[PBE] B1 Cr1 Cu2 W3 (space group #227): mean atomic volume = 13 A^3/atom
[PET-OMat-S (machine-learned potential)] Hf4 N5 Zr1 (space group #139): min. optical phonon freq. at Γ (imag. as negative) = 82.18 1/cm